Calculated properties

When interstitial O in amorphous In-Ga-Zn oxide (In:Ga:Zn = 1:1:4) (at a site where it rests at charge 0 as a peroxide ion, with O bonded to Zn at 2.02 Å, Zn at 2.06 Å, In at 2.62 Å, and O bonded to Zn at 2.03 Å, Zn at 2.05 Å, Zn at 2.10 Å) is calculated with HSE06 (relaxed in HSE06) (remark: a learned potential made the glass; not checked against measurements, and a related check on crystals missed; one site in one model), the (0/-) charge transition level below the CBM is 0.54 eV, the (-/2-) charge transition level below the CBM is 0.90 eV, the (0/2-) charge transition level above the VBM is 1.70 eV, the (0/-) charge transition level above the VBM is 1.88 eV and the (-/2-) charge transition level above the VBM is 1.53 eV.

When low-density amorphous InGaZnO4 (5.53 g/cm³) with one O atom replaced by Cl (on a fourfold-coordinated O site with In neighbors at 2.14, 2.18, 2.25 and 2.26 Å in the defect-free host) is calculated with HSE06 (remark: a learned potential made the glass; not checked against measurements; one site in one model; the ion has left its site, so it's more like an interstitial near a neutral vacancy; in a larger cell the conduction band may take its electrons), the (+/-) charge transition level below the CBM is -0.39 eV.

When N on O's site in amorphous In-Ga-Zn oxide (In:Ga:Zn = 1:4:1) (at an O site originally bonded to Ga at 1.83 Å, Ga at 1.87 Å, Ga at 1.97 Å) is calculated with HSE06 (relaxed in HSE06) (remark: a learned potential made the glass; not checked against measurements, and a related check on crystals missed; the RPA puts such levels lower in energy; one site in one model), the (+/-) charge transition level below the CBM is 1.34 eV.

When amorphous Ga2O3 with one O atom replaced by N (in place of an O atom that had three Ga nearest neighbors at 1.86, 1.89 and 1.96 Å) is calculated with HISS (remark: a learned potential made the glass; not checked against measurements, and a related check on crystals missed; one site in one model), the (+/-) charge transition level below the CBM is 2.24 eV and the (+/-) charge transition level above the VBM is 2.40 eV.

We ran HSE06 (relaxed in HSE06) on one N atom replacing one O atom in amorphous In-Zn oxide (In:Zn atomic ratio 2:1) (oxygen site, original nearest neighbors: Zn 1.90 Å, In 2.05 Å, In 2.08 Å) (remark: a learned potential made the glass; not checked against measurements, and a related check on crystals missed; one site in one model; includes a lasting rearrangement of the glass) and found that its (0/-) charge transition level below the CBM is 0.57 eV, its (+/-) charge transition level above the VBM is 1.60 eV and its (0/-) charge transition level above the VBM is 1.44 eV.

We ran DD-PBE0 on a single N-for-O substitution in an amorphous oxide with cation composition In:Ga:Zn = 1:1:2 (site: O, original bonds: O–Ga 1.80 Å, O–Ga 1.88 Å, O–Zn 1.96 Å) (remark: a learned potential made the glass; not checked against measurements, and a related check on crystals missed; one site in one model) and found that its (+/-) charge transition level below the CBM is 1.63 eV and its (+/-) charge transition level above the VBM is 1.92 eV.

We ran HSE06 (relaxed in HSE06) on amorphous indium gallium zinc oxide (In:Ga:Zn = 3:1:1 in atomic ratio) with interstitial oxygen (site relaxing to a peroxide at q = 0, with O–Zn = 1.97 Å and O–Ga = 2.04 Å on one O, O–In = 2.09 and 2.19 Å on the other) (remark: a learned potential made the glass; not checked against measurements, and a related check on crystals missed; one site in one model) and found that its (0/-) charge transition level below the CBM is -0.33 eV, its (-/2-) charge transition level below the CBM is 1.13 eV, its (0/2-) charge transition level above the VBM is 1.83 eV, its (0/-) charge transition level above the VBM is 2.57 eV and its (-/2-) charge transition level above the VBM is 1.10 eV.

When amorphous indium gallium zinc oxide (In:Ga:Zn = 5:1:3 in atomic ratio) with interstitial oxygen (peroxide-type site, coordination in charge state 0: O_a (Zn 1.97 Å, In 2.35 Å), O_b (In 2.11 Å, In 2.16 Å)) is calculated with HSE06 (remark: a learned potential made the glass; not checked against measurements, and a related check on crystals missed; a single hole may be bound too weakly; one site in one model), the (0/-) charge transition level below the CBM is 0.39 eV, the (-/2-) charge transition level below the CBM is 0.73 eV, the (0/-) charge transition level above the VBM is 1.65 eV and the (-/2-) charge transition level above the VBM is 1.32 eV.

When amorphous indium gallium zinc oxide (In:Ga:Zn = 1:2:1 in atomic ratio) with interstitial oxygen (site that forms a peroxide in charge state 0, with one O bonded to Ga at 1.91 and 2.11 Å and the other to Ga at 1.95 Å and Zn at 2.03 Å) is calculated with HSE06 (remark: a learned potential made the glass; not checked against measurements, and a related check on crystals missed; the RPA puts such levels lower in energy; one site in one model; includes a lasting rearrangement of the glass), the (0/2-) charge transition level below the CBM is 0.91 eV.

We ran HISS on one N atom replacing one O atom in amorphous In-Zn oxide (In:Zn atomic ratio 1:2) (on a fourfold-coordinated O site with Zn neighbors at 1.88, 1.92, 1.94 and 2.12 Å in the defect-free host) (remark: a learned potential made the glass; not checked against measurements, and a related check on crystals missed; one site in one model) and found that its (+/-) charge transition level below the CBM is 0.86 eV and its (+/-) charge transition level above the VBM is 2.03 eV.

When a single F-for-O substitution in an amorphous oxide with cation composition In:Ga:Zn = 2:1:3 (oxygen site, original nearest neighbors: Ga 1.78 Å, Zn 1.88 Å, Zn 1.97 Å) is calculated with HISS (remark: a learned potential made the glass; not checked against measurements; one site in one model), the (+/-) charge transition level below the CBM is -0.40 eV.

When self-trapped holes (a peroxide at charge +2) in amorphous In-Ga-Zn oxide (In:Ga:Zn = 2:1:2) (on atoms within a few Å of an O site at the top of the valence band, originally bonded to Zn at 1.98 Å, In at 2.13 Å, In at 2.14 Å) is calculated with DD-PBE0 (remark: a learned potential made the glass; not checked against measurements, and a related check on crystals missed; one site in one model), the (2+/0) charge transition level below the CBM is 1.45 eV and the (2+/0) charge transition level above the VBM is 1.77 eV.

We ran HISS on a single N-for-O substitution in an amorphous oxide with cation composition In:Ga:Zn = 2:3:1 (site: O, original bonds: O–Ga 1.83 Å, O–Ga 1.87 Å, O–In 2.16 Å) (remark: a learned potential made the glass; not checked against measurements, and a related check on crystals missed; a single hole may be bound too weakly; one site in one model) and found that its (+/0) charge transition level below the CBM is 1.62 eV, its (0/-) charge transition level below the CBM is 1.52 eV, its (+/0) charge transition level above the VBM is 1.82 eV and its (0/-) charge transition level above the VBM is 1.92 eV.

When an O vacancy holding two H in amorphous Ga-Zn oxide (Ga:Zn = 5:1) (mean over sites) is calculated with DD-PBE0 (remark: a learned potential made the glass; not checked against measurements), the (2+/0) charge transition level below the CBM is 0.67 eV and the position of the +2/0 charge-state transition below the conduction band bottom, once each charge state has taken any downhill hop is 0.80 eV.

When a single F-for-O substitution in an amorphous oxide with cation composition In:Ga:Zn = 10:1:1 (O site with d(O–Zn) = 2.03 Å and d(O–In) = 2.13, 2.16, 2.37 Å in the defect-free cell) is calculated with HSE06 (remark: a learned potential made the glass; not checked against measurements; one site in one model), the (+/-) charge transition level below the CBM is -0.67 eV.

We ran HSE06 on a single Cl-for-O substitution in an amorphous oxide with cation composition In:Ga:Zn = 2:1:1 (O site with Ga–O = 1.84 Å, Zn–O = 1.86 Å and In–O = 2.14 Å before defect formation) (remark: a learned potential made the glass; not checked against measurements; one site in one model; includes a lasting rearrangement of the glass) and found that its (+/-) charge transition level below the CBM is -0.78 eV.

When N on O's site in amorphous In-Zn oxide (In:Zn = 1:3) (mean over sites) is calculated with r²SCAN (remark: a learned potential made the glass; not checked against measurements, and a related check on crystals missed; a single hole may be bound too weakly), the (+/0) charge transition level below the CBM is 0.56 eV, the (0/-) charge transition level below the CBM is 0.32 eV, the (+/0) charge transition level above the VBM is 0.38 eV and the (0/-) charge transition level above the VBM is 0.62 eV.

We ran HSE06 (relaxed in HSE06) on one N atom replacing one O atom in amorphous In-Ga oxide (In:Ga atomic ratio 3:1) (at the oxygen site bound to gallium at 1.84 and 1.98 Å and to indium at 2.24 and 2.43 Å prior to defect formation) (remark: a learned potential made the glass; not checked against measurements, and a related check on crystals missed; the RPA puts such levels lower in energy; one site in one model) and found that its (+/-) charge transition level below the CBM is 0.31 eV.

When one F atom replacing one O atom in amorphous Ga-Zn oxide (Ga:Zn atomic ratio 2:1) (site: O, original bonds: O–Ga 1.81 Å, O–Ga 1.88 Å, O–Zn 1.99 Å) is calculated with DD-PBE0 (remark: a learned potential made the glass; not checked against measurements; one site in one model), the (+/-) charge transition level below the CBM is 0.51 eV.

We ran HSE06 on amorphous indium gallium zinc oxide (In:Ga:Zn = 1:3:6 in atomic ratio) with interstitial oxygen (site where the 0 charge state forms a peroxide anion, one O coordinated to three Zn at 1.92, 1.95 and 2.24 Å, the other to two Zn at 1.98 and 2.10 Å) (remark: a learned potential made the glass; not checked against measurements, and a related check on crystals missed; a single hole may be bound too weakly; one site in one model; includes a lasting rearrangement of the glass) and found that its (0/-) charge transition level below the CBM is 0.64 eV, its (-/2-) charge transition level below the CBM is 1.56 eV, its (0/-) charge transition level above the VBM is 2.23 eV and its (-/2-) charge transition level above the VBM is 1.31 eV.

When amorphous In-Zn-O (In:Zn = 5:1) containing one interstitial O2 molecule (averaged over sites lining the voids) is calculated with DD-PBE0 (remark: a learned potential made the glass; not checked against measurements, and a related check on crystals missed), the (0/2-) charge transition level below the CBM is 0.44 eV, the (0/-) charge transition level below the CBM is 0.69 eV and the (-/2-) charge transition level below the CBM is 0.22 eV.

When amorphous indium gallium zinc oxide (In:Ga:Zn = 1:3:2 in atomic ratio) with interstitial oxygen (at a site where it rests at charge 0 as a peroxide ion, with O bonded to Ga at 1.87 Å, Zn at 2.13 Å, In at 2.46 Å, and O bonded to In at 2.18 Å, In at 2.26 Å) is calculated with HISS (remark: a learned potential made the glass; not checked against measurements, and a related check on crystals missed; a single hole may be bound too weakly; one site in one model), the (0/-) charge transition level below the CBM is 1.18 eV, the (-/2-) charge transition level below the CBM is 2.09 eV, the (0/-) charge transition level above the VBM is 2.57 eV and the (-/2-) charge transition level above the VBM is 1.66 eV.

When one N atom replacing one O atom in amorphous Ga-Zn oxide (Ga:Zn atomic ratio 1:5) (on a fourfold-coordinated O site with Zn neighbors at 1.82, 2.05, 2.12 and 2.18 Å in the defect-free host) is calculated with r²SCAN (remark: a learned potential made the glass; not checked against measurements, and a related check on crystals missed; the RPA puts such levels lower in energy; one site in one model), the (+/-) charge transition level below the CBM is 1.04 eV.

When oxygen vacancy in amorphous indium–gallium oxide (In:Ga atomic ratio 1:1) (avg. of 3 O sites, NN = 3 Ga) is calculated with HSE06 (remark: a learned potential made the glass; not checked against measurements; the RPA puts such levels lower in energy; some of its traps are shallow in r2SCAN, and may ionise in a larger cell), the (2+/0) charge transition level below the CBM is -0.47 eV, the position of the +2/0 charge-state transition below the conduction band bottom, once each charge state has taken any downhill hop is -0.72 eV and the ε(+2/0) below the CBM, with both charge states at the same site is -0.07 eV.